Simulation summary

Q: What does ωB97M-V/SMD//B3LYP-D4 give for the second intermediate in the aqueous oxidation of the Si-Sb bond of SiH2(OH)-SbH2 (a cluster model of antimony-doped silicon) by H2O2 with NH3 (3 further explicit waters, etchant at 1 mol/L, its parts already together, multistep oxidation; at this point: with the bond broken and a new group on the center)?
A: The central Si atomic charge (IAO) is 1.37 e and the IAO atomic charge on the departing Sb atom is -0.59 e.

Task: estimate the ωB97M-V/SMD//B3LYP-D4 result for the second intermediate on the aqueous F⁻ pathway for breaking the Si-Ge bond of the SiH2F-GeH3 cluster representing SiGe (3 further explicit waters, etchant at 1 mol/L, associative path; at this point: with the bond broken and a new group on the center).
Answer: central Si atomic charge (IAO) 1.47 e and IAO atomic charge on the departing Ge atom -0.40 e